amorphous InGaZnO$_4$ with a low mass density of 5.24 g cm⁻³, O atom (bonded to 1 In and 2 Ga; 3.05 Å from the defect) at interstitial H (charge -1; as H on metal; nearest metals Zn at 1.7 Å, Zn at 1.8 Å, In at 3.1 Å, In at 3.4 Å and Zn at 3.7 Å) by HSE06 on r²SCAN geometries (remark: such values missed their lab check; a learned potential made the glass; the structure isn't a minimum in HSE06; usually not the lowest form at this charge; includes a lasting rearrangement of the glass) -> C_Q(¹⁷O) 5.33 MHz
amorphous indium-gallium oxide (1:1 In:Ga), O atom (bonded to 2 In and 2 Ga; 3.01 Å from the defect) at an O vacancy holding two H (charge 0; as two H on metals; the missing O was bonded to 1 In and 2 Ga; nearest metals Ga at 1.9 Å, Ga at 2.0 Å, In at 2.2 Å, In at 3.2 Å and Ga at 3.2 Å) by LAK on r²SCAN geometries (remark: such values missed their lab check; a learned potential made the glass) -> C_Q(¹⁷O) 3.05 MHz
amorphous In-Ga-Zn-O (In:Ga:Zn = 3:1:2), O atom (bonded to 2 In and 1 Zn; 2.85 Å from the defect) at an O vacancy (charge 0; the missing O was bonded to 1 In, 1 Ga and 2 Zn; nearest metals In at 1.4 Å, Zn at 1.8 Å, Zn at 2.6 Å, Ga at 3.0 Å and Ga at 3.6 Å) by LAK on r²SCAN geometries (remark: such values missed their lab check; a learned potential made the glass) -> C_Q(¹⁷O) 5.27 MHz
amorphous In-Ga-Zn-O (In:Ga:Zn = 4:1:1), O atom (bonded to 3 In; 2.67 Å from the defect) at interstitial H (charge -1; as a hydroxyl; nearest metals In at 2.3 Å, Zn at 2.4 Å, In at 2.5 Å, Zn at 2.5 Å and In at 2.7 Å) by LAK on r²SCAN geometries (remark: such values missed their lab check; a learned potential made the glass; it may ionize in a larger cell; metals trap two of the electrons, and in HSE06 such forms are almost never as stable as charge +1) -> C_Q(¹⁷O) 3.76 MHz